Calculated properties

formula	symmetry	case	method	result
La3Y3P2As4	C2	+3% uniaxial strain along [010]	SevenNet-0 (machine-learned potential)	energy relative to the unstrained cell 5.337 meV/atom; uniaxial stress, positive in tension 2.178 GPa
monoclinic CrBi4Te7	C2/m	under biaxial strain of +1.6% in the (010) plane, other dimensions fixed	DFT-PBEsol	net magnetic moment 0.33 μB per atom